compound	symmetry	system	theory	result
SiC	P6_3/mmc, hexagonal	(10-10) slab, 7.5-Å-thick slab	GGA-PBEsol	mean density of states in a window of roughly ±0.2 eV centred on EF 0.428 states/eV per atom
TiNbC2	R-3m	(11-20) surface, 9.3 Å film	GGA-PBEsol	surface energy per unit area 3.7 J/m²